Calculated properties

1. Ir2Ga2Si (space group P-3m1): r2SCAN unscreened Drude plasma energy 5.91 eV, minimum unscreened plasma energy over polarizations 4.79 eV, lowest plasmon frequency 20.67 eV, fraction of incident sunlight absorbed by an opaque specimen 46 %, visible transmittance T_vis at a film thickness of 10 nm 41 %, hyperbolic spectral bandwidth Δ(ħω) 0.00 eV
2. Zn5Al4 (space group I4/mmm): r2SCAN unscreened Drude plasma energy 11.24 eV, minimum unscreened plasma energy over polarizations 11.12 eV, lowest plasmon frequency 14.26 eV, negative of the ratio of the real to the imaginary part of the permittivity at 633 nm 0.77, fraction of incident sunlight absorbed by an opaque specimen 12 %, visible transmittance T_vis at a film thickness of 10 nm 10 %
3. YMgSi3 (space group Cmcm): r2SCAN unscreened Drude plasma energy 4.51 eV, minimum unscreened plasma energy over polarizations 4.04 eV, lowest plasmon frequency 15.74 eV, negative of the ratio of the real to the imaginary part of the permittivity at 633 nm 0.41, fraction of incident sunlight absorbed by an opaque specimen 37 %, visible transmittance T_vis at a film thickness of 10 nm 26 %
4. ZrSi2 (space group Cmmm): r2SCAN unscreened Drude plasma energy 3.73 eV, minimum unscreened plasma energy over polarizations 2.73 eV, lowest plasmon frequency 18.26 eV, fraction of incident sunlight absorbed by an opaque specimen 44 %, visible transmittance T_vis at a film thickness of 10 nm 20 %, hyperbolic spectral bandwidth Δ(ħω) 0.00 eV
5. Sc4O3N (space group Pm-3m): r2SCAN unscreened Drude plasma energy 6.42 eV, lowest plasmon frequency 3.23 eV, energy width of the transparent range above the plasmon 0.58 eV, negative of the ratio of the real to the imaginary part of the permittivity at 633 nm 6.3, fraction of incident sunlight absorbed by an opaque specimen 14 %, visible transmittance T_vis at a film thickness of 10 nm 78 %
6. Zr2Cu2P3 (space group C2/m): r2SCAN unscreened Drude plasma energy 2.43 eV, minimum unscreened plasma energy over polarizations 2.20 eV, lowest plasmon frequency 19.05 eV, fraction of incident sunlight absorbed by an opaque specimen 50 %, visible transmittance T_vis at a film thickness of 10 nm 27 %, hyperbolic spectral bandwidth Δ(ħω) 0.00 eV
7. Ca3AgSi3 (space group C2/m): r2SCAN unscreened Drude plasma energy 2.56 eV, minimum unscreened plasma energy over polarizations 1.25 eV, lowest plasmon frequency 13.38 eV, fraction of incident sunlight absorbed by an opaque specimen 58 %, visible transmittance T_vis at a film thickness of 10 nm 30 %, hyperbolic spectral bandwidth Δ(ħω) 0.15 eV
8. Pd2Cu3Ag2 (space group C2/m): r2SCAN unscreened Drude plasma energy 6.17 eV, minimum unscreened plasma energy over polarizations 5.37 eV, negative of the ratio of the real to the imaginary part of the permittivity at 633 nm 0.62, fraction of incident sunlight absorbed by an opaque specimen 32 %, visible transmittance T_vis at a film thickness of 10 nm 33 %, hyperbolic spectral bandwidth Δ(ħω) 0.00 eV
9. Eu2PBr (space group R-3m): r2SCAN+rVV10 unscreened Drude plasma energy 0.84 eV, minimum unscreened plasma energy over polarizations 0.69 eV, lowest plasmon frequency 12.58 eV, fraction of incident sunlight absorbed by an opaque specimen 76 %, visible transmittance T_vis at a film thickness of 10 nm 69 %, hyperbolic spectral bandwidth Δ(ħω) 0.00 eV
10. cubic BaFeO3 (space group Pm-3m): r2SCAN+U unscreened Drude plasma energy 3.13 eV, lowest plasmon frequency 3.89 eV, energy width of the transparent range above the plasmon 0.00 eV, fraction of incident sunlight absorbed by an opaque specimen 64 %, visible transmittance T_vis at a film thickness of 10 nm 59 %, interband ε2 averaged over 800–2500 nm 7.1
11. Ba2Pd3Si5 (space group Ibam): r2SCAN unscreened Drude plasma energy 3.06 eV, minimum unscreened plasma energy over polarizations 2.90 eV, lowest plasmon frequency 12.67 eV, negative of the ratio of the real to the imaginary part of the permittivity at 633 nm 0.25, fraction of incident sunlight absorbed by an opaque specimen 43 %, visible transmittance T_vis at a film thickness of 10 nm 37 %
12. Ag2SnSbS4 (space group Pmn21): r2SCAN+rVV10 unscreened Drude plasma energy 3.32 eV, minimum unscreened plasma energy over polarizations 3.03 eV, lowest plasmon frequency 17.45 eV, fraction of incident sunlight absorbed by an opaque specimen 55 %, visible transmittance T_vis at a film thickness of 10 nm 32 %, hyperbolic spectral bandwidth Δ(ħω) 0.00 eV
13. HfPd9Cu2 (space group P4/mmm): r2SCAN unscreened Drude plasma energy 3.82 eV, negative of the ratio of the real to the imaginary part of the permittivity at 633 nm 0.29, fraction of incident sunlight absorbed by an opaque specimen 35 %, visible transmittance T_vis at a film thickness of 10 nm 23 %, hyperbolic spectral bandwidth Δ(ħω) 0.00 eV, interband ε2 averaged over 800–2500 nm 54
14. NiAu2Sn4 (space group R-3m): r2SCAN unscreened Drude plasma energy 5.90 eV, minimum unscreened plasma energy over polarizations 5.25 eV, lowest plasmon frequency 13.88 eV, negative of the ratio of the real to the imaginary part of the permittivity at 633 nm 0.28, fraction of incident sunlight absorbed by an opaque specimen 28 %, visible transmittance T_vis at a film thickness of 10 nm 15 %
15. La4O3N (space group Cmmm): r2SCAN unscreened Drude plasma energy 5.39 eV, minimum unscreened plasma energy over polarizations 5.18 eV, lowest plasmon frequency 2.56 eV, energy width of the transparent range above the plasmon 0.34 eV, negative of the ratio of the real to the imaginary part of the permittivity at 633 nm 2.9, fraction of incident sunlight absorbed by an opaque specimen 28 %
16. Y6BiAs2S3 (space group C2/m): r2SCAN unscreened Drude plasma energy 3.67 eV, minimum unscreened plasma energy over polarizations 3.06 eV, lowest plasmon frequency 16.63 eV, fraction of incident sunlight absorbed by an opaque specimen 57 %, visible transmittance T_vis at a film thickness of 10 nm 61 %, hyperbolic spectral bandwidth Δ(ħω) 0.00 eV
17. LaCuIn2 (space group I4/mmm): r2SCAN unscreened Drude plasma energy 4.42 eV, minimum unscreened plasma energy over polarizations 3.51 eV, lowest plasmon frequency 11.98 eV, negative of the ratio of the real to the imaginary part of the permittivity at 633 nm 0.71, fraction of incident sunlight absorbed by an opaque specimen 33 %, visible transmittance T_vis at a film thickness of 10 nm 25 %
18. AgAu5Al (space group P4/mmm): r2SCAN unscreened Drude plasma energy 7.43 eV, minimum unscreened plasma energy over polarizations 7.37 eV, negative of the ratio of the real to the imaginary part of the permittivity at 633 nm 2.8, fraction of incident sunlight absorbed by an opaque specimen 19 %, visible transmittance T_vis at a film thickness of 10 nm 42 %, hyperbolic spectral bandwidth Δ(ħω) 0.00 eV
19. LaCo2Zn5 (space group Immm): r2SCAN unscreened Drude plasma energy 3.71 eV, minimum unscreened plasma energy over polarizations 2.93 eV, lowest plasmon frequency 12.97 eV, negative of the ratio of the real to the imaginary part of the permittivity at 633 nm 0.44, fraction of incident sunlight absorbed by an opaque specimen 34 %, visible transmittance T_vis at a film thickness of 10 nm 22 %
20. Sr2La4P3O2 (space group I4/mmm): r2SCAN+rVV10 unscreened Drude plasma energy 2.53 eV, minimum unscreened plasma energy over polarizations 0.25 eV, lowest plasmon frequency 12.12 eV, fraction of incident sunlight absorbed by an opaque specimen 65 %, visible transmittance T_vis at a film thickness of 10 nm 62 %, hyperbolic spectral bandwidth Δ(ħω) 0.09 eV
21. ScS (space group P63/mmc): r2SCAN unscreened Drude plasma energy 3.95 eV, minimum unscreened plasma energy over polarizations 3.49 eV, lowest plasmon frequency 2.89 eV, energy width of the transparent range above the plasmon 0.00 eV, negative of the ratio of the real to the imaginary part of the permittivity at 633 nm 0.70, fraction of incident sunlight absorbed by an opaque specimen 48 %
22. YNi2GeP (space group I4mm): r2SCAN unscreened Drude plasma energy 4.73 eV, minimum unscreened plasma energy over polarizations 4.15 eV, lowest plasmon frequency 17.61 eV, fraction of incident sunlight absorbed by an opaque specimen 48 %, visible transmittance T_vis at a film thickness of 10 nm 32 %, hyperbolic spectral bandwidth Δ(ħω) 0.00 eV
23. SrYPt2Ga2 (space group P-3m1): r2SCAN unscreened Drude plasma energy 5.13 eV, minimum unscreened plasma energy over polarizations 2.88 eV, lowest plasmon frequency 12.59 eV, negative of the ratio of the real to the imaginary part of the permittivity at 633 nm 0.83, fraction of incident sunlight absorbed by an opaque specimen 39 %, visible transmittance T_vis at a film thickness of 10 nm 48 %
24. Ru2VGe (space group P4/mmm): r2SCAN unscreened Drude plasma energy 2.06 eV, minimum unscreened plasma energy over polarizations 1.90 eV, lowest plasmon frequency 19.59 eV, fraction of incident sunlight absorbed by an opaque specimen 43 %, visible transmittance T_vis at a film thickness of 10 nm 11 %, hyperbolic spectral bandwidth Δ(ħω) 0.00 eV